amorphous Al2O3 surface at a coverage of 7.2 OH per nm², surface Al atom (bonded to 5 O; 1.4 Å below the surface's top heavy atom) by PBEsol ΔSCF on r2SCAN+rVV10 geometries (remark: one small patch, and a learned potential made the glass; the surface is metastable, as it has a lower form; its calibration, in a metal, may not carry over) → Al 2p3/2 binding energy (referenced to the vacuum level, calibrated to one measured line) 79.15 eV